crystal	case	theory	remark	result
amorphous InGaO_x (In/Ga = 2/1)	O atom (bonded to 3 In; 2.77 Å from the defect) at an O vacancy with one H 4.3 Å away (charge -1; as H on metal; the missing O was bonded to 2 In and 1 Ga; the metals nearest to the vacant site are In at 1.8 Å, In at 2.0 Å, In at 2.2 Å, In at 2.3 Å and In at 3.8 Å)	r²SCAN	not checked against measurements; a learned potential made the glass; it may ionize in a larger cell; metals trap two of the electrons, and in HSE06 such forms are almost never as stable as charge +1; without the cell's charged background, about 0.2 eV higher per unit of positive charge; with the core hole its sign may differ	initial-state oxygen 1s core-electron binding energy minus its mean value in the film without defects -0.49 eV; O 1s binding energy shift in the initial-state approximation, relative to the same atom without the defect -0.10 eV
Cl-doped GaAs (F-43m, 6.9×10²⁰ cm⁻³, 3.12% of As sites substituted)	non-SOC calculation, ordered array of charge-neutral dopants, local symmetry C_2v, undoped lattice constants from r2SCAN	r²SCAN	not checked against measurements	M_rms·V_cell for dopant scattering of electrons (q = 0.96 Å⁻¹, states 0.42 eV from E_c) 43 eV Å³
interstitial H beneath the Si-terminated (011) surface of MnP-type RhSi	in the b < a < c setting, the most weakly bound of 8 H adatoms per cell (10.1 nm⁻²), in its most stable site up to 2.15 Å beneath the surface, the others remaining adsorbed	RPBE on rescaled rev-vdW-DF2 geometries	the same calculation in rev-vdW-DF2 missed its lab check on pure metals	relative energy (on-surface hydrogen taken as zero) 0.87 eV
an extra Ca atom in silicon-rich hydrogenated amorphous silicon nitride (SiN:H) with 13% H	Fermi level at mid-gap	PBEsol on r2SCAN geometries	not checked against measurements; the glass is a bond-switching model; no lower charge was tried	preferred charge state 0.00 e